First-principles data

When Sr2BeN2 (space group C2/m) is calculated with r²SCAN, the modulus of rigidity is 29 GPa and the Young's modulus is 74 GPa.
We ran r²SCAN on Ti2NbC3 (space group Immm, no. 71) and found that its modulus of rigidity is 208 GPa and its Young's modulus is 501 GPa.
When KLiBeH4 (space group P63, no. 173) is calculated with r²SCAN, the modulus of rigidity is 13 GPa and the Young's modulus is 34 GPa.
When BaGdCuTe3 (space group Cmcm, no. 63) is calculated with r²SCAN, the modulus of rigidity is 17 GPa and the Young's modulus is 44 GPa.
We ran r²SCAN+rVV10 on ScI2Cl (space group C2/m, no. 12) and found that its modulus of rigidity is 7 GPa and its Young's modulus is 17 GPa.
We ran r²SCAN on SrB4O6F2 (space group P-1, no. 2) and found that its modulus of rigidity is 24 GPa and its Young's modulus is 56 GPa.
When wurtz-stannite Ag2CdSiS4 is calculated with r²SCAN, the modulus of rigidity is 16 GPa and the Young's modulus is 45 GPa.
We ran r²SCAN+rVV10 on Mn3Si2Se6 (space group P-31c, no. 163) and found that its modulus of rigidity is 30 GPa and its Young's modulus is 75 GPa.
When In2Te (space group P-3m1, no. 164) is calculated with r²SCAN, the modulus of rigidity is 16 GPa and the Young's modulus is 41 GPa.
When FeC6N2H6S2Cl2 (space group C2/c, no. 15) is calculated with r²SCAN+rVV10, the modulus of rigidity is 7 GPa and the Young's modulus is 19 GPa.
When alpha-potassium aluminium hydride is calculated with r²SCAN, the modulus of rigidity is 8 GPa and the Young's modulus is 19 GPa.
We ran r²SCAN on Ti2GaN MAX phase and found that its modulus of rigidity is 121 GPa and its Young's modulus is 294 GPa.
We ran r²SCAN+rVV10 on AgSbS (space group Pnma) and found that its modulus of rigidity is 10 GPa and its Young's modulus is 28 GPa.
When B10F12 (space group I41/a, no. 88) is calculated with r²SCAN+rVV10, the modulus of rigidity is 12 GPa and the Young's modulus is 29 GPa.
We ran r²SCAN+rVV10 on Ag2PdP2O7 (space group C2/c, no. 15) and found that its modulus of rigidity is 16 GPa and its Young's modulus is 42 GPa.
When Li2B2Se5 (space group C2/c, no. 15) is calculated with r²SCAN, the modulus of rigidity is 32 GPa and the Young's modulus is 78 GPa.
When Gd2Mo3O12 (gadolinium molybdate) (space group C2/c, no. 15) is calculated with r²SCAN+U, the modulus of rigidity is 33 GPa and the Young's modulus is 86 GPa.
When LuMg2Cr3S8 (space group R-3m, no. 166) is calculated with r²SCAN, the modulus of rigidity is 32 GPa and the Young's modulus is 85 GPa.
We ran r²SCAN+U on Co3O2F4 (space group P21/c, no. 14) and found that its modulus of rigidity is 53 GPa and its Young's modulus is 142 GPa.
We ran r²SCAN on Mn2Co3Ga (space group Cmmm) and found that its modulus of rigidity is 99 GPa and its Young's modulus is 248 GPa.
We ran r²SCAN on NdScO3 (neodymium scandate) (space group Pnma, no. 62) and found that its modulus of rigidity is 88.4 GPa and its Young's modulus is 227 GPa.
When Ti6Ga2C (space group P-3m1, no. 164) is calculated with r²SCAN, the modulus of rigidity is 74 GPa and the Young's modulus is 186 GPa.
When Na3Au3As2 (space group R-3m, no. 166) is calculated with r²SCAN+rVV10, the modulus of rigidity is 13.8 GPa and the Young's modulus is 37.3 GPa.
We ran r²SCAN on RhZn4 (space group I4/m, no. 87) and found that its modulus of rigidity is 44 GPa and its Young's modulus is 120 GPa.
We ran r²SCAN on CeRh2B2C (space group I4/mmm, no. 139) and found that its modulus of rigidity is 63 GPa and its Young's modulus is 173 GPa.
When KBaBO3 (space group C2/m, no. 12) is calculated with r²SCAN+rVV10, the modulus of rigidity is 27 GPa and the Young's modulus is 71 GPa.
We ran r²SCAN+rVV10 on ScP5 (space group P21/m) and found that its modulus of rigidity is 54 GPa and its Young's modulus is 132 GPa.
We ran r²SCAN on Mg2ZnSeS2 (space group Cmc21, no. 36) and found that its modulus of rigidity is 23 GPa and its Young's modulus is 61 GPa.
We ran r²SCAN on double perovskite barium ferromolybdate (space group Fm-3m, no. 225) and found that its modulus of rigidity is 83 GPa and its Young's modulus is 213 GPa.
When KPF6 (potassium hexafluorophosphate) (space group R-3, no. 148) is calculated with r²SCAN, the modulus of rigidity is 11 GPa and the Young's modulus is 29 GPa.
When Sr3(BO3)2 (space group R-3c) is calculated with r²SCAN, the modulus of rigidity is 20.4 GPa and the Young's modulus is 56.2 GPa.
We ran r²SCAN+U on CuV2O6 (space group P-1) and found that its modulus of rigidity is 28 GPa and its Young's modulus is 69 GPa.